Computed values

compound & space group & method & remark & formation energy [eV per atom] \\
\hline
Ga4AlN2P3 & R3m & r2SCAN meta-GGA & - & -0.38 \\
Al4PAsSb2 & P-4m2 & r²SCAN-L & - & -0.42 \\
cubic antiperovskite Sr$_3$SiO & - & BEEF-vdW & - & -1.34 \\
monoclinic Li$_3$TaSe$_3$S & Cm & r2SCAN meta-GGA & - & -1.23 \\
tetragonal ZrVGe & I4/mmm & PET-OMat-S (machine-learned potential) & - & -0.67 \\
cubic TiAl$_3$Co$_4$ & Im-3m & r2SCAN meta-GGA & doubtful: a missing or small moment may come from starting with too little spin, or none & -0.52 \\
Ag2PbSiS2Se2 & C2 & WC & doubtful: it includes the strain energy of another functional's geometry & -0.37 \\
trigonal RbCdSbCl$_6$ & P312 & r2SCAN meta-GGA & - & -1.42 \\
orthorhombic La$_2$Au & Immm & MACE-MPA-0 (machine-learned potential) & - & -0.40 \\
tetragonal ordered Ca$_3$Mg$_{1.5}$Cd$_{0.5}$Al & I4mm & r2SCAN meta-GGA & - & -0.17 \\
tetragonal Ba$_2$Cd$_2$P$_2$O & I4/mmm & HSE06 hybrid DFT & - & -0.96 \\
rhombohedral CaMgSe$_2$ & R-3m & DFT (PBEsol) & - & -1.64 \\
Cr3MnIn2 & P4mm & r2SCAN meta-GGA & doubtful & 0.06 \\
SrCo3AlGa & P63/mmc & vdW-DF-cx & doubtful: it includes the strain energy of another functional's geometry & -0.12 \\
tetragonal LaAgO & P4/nmm & WC & - & -2.00 \\
tetragonal ScAu$_2$Si$_2$ & I4/mmm & vdW-DF-C09 & - & -0.41 \\
tetragonal Cr$_4$C$_5$ & I4/m & SCAN & doubtful: it includes the strain energy of another functional's geometry & 0.50 \\
cubic ScRhZn$_4$ & F-43m & mBEEF & - & -0.53 \\
monoclinic CoAsS$_4$ & C2/m & rVV10 & - & -0.31 \\
trigonal Pt$_3$Mg$_2$Cu & P-3m1 & HSE06 hybrid DFT & - & -0.51 \\
trigonal Sr$_2$NH & P-3m1 & rVV10 & - & -0.69 \\
cubic SrPbFeNbO$_6$ & F-43m & DFT (PBEsol) & not the ground state & -2.16 \\
orthorhombic AlTiZnGa & Pmmm & r²SCAN+D3(BJ)-ATM & - & -0.44 \\
orthorhombic RbH$_2$I & Pmmn & SevenNet-0+D3(BJ) (machine-learned potential) & doubtful: it relaxed to a cell whose proportions differ from the given one's by over 8% & -0.86 \\
SrYAgSe3 & C2/m & DFT (PBEsol) & - & -1.52 \\
orthorhombic In$_2$BiSbS$_6$ & Pmn2$_1$ & DFT (PBEsol) & - & -0.48 \\
orthorhombic NiAu$_2$Cu & Pmmm & MACE-MPA-0 (machine-learned potential) & - & 0.02 \\
monoclinic ordered Cs$_{1.5}$Rb$_{0.5}$CuAs & Pm & r2SCAN meta-GGA & - & -0.43 \\
rhombohedral TaMo$_2$N$_3$ & R32 & OFR2 & - & -0.83 \\
CuIn2AsS2 & I-4m2 & r²SCAN+D3(BJ)-ATM & - & -0.55 \\
hexagonal Zr$_4$SiC$_2$P & P-6m2 & HSE06 hybrid DFT & - & -1.07 \\
Ti6Sn2O & P-3m1 & HSE06 hybrid DFT & doubtful: it includes the strain energy of another functional's geometry & -0.91 \\